Calculated properties

HISS run on near-interface Si dangling bond backed by three Si, HfO2 on Si(001), 0.7 Å into the Si from interface 2, the lower (001) face of Si against HfO2, total charge 0, reaction: Si-Cl + H2O → Si-OH + HCl (remark: one path at one site in one model; an end point may not be fully relaxed; not checked against measurements) finished: energy of the reaction's starting structure, taking the isolated uncharged passivated site plus H2O in vacuum as zero = 0.53 eV, relative energy of the transition structure (zero: neutral passivated defect alone + gaseous H2O) = 1.54 eV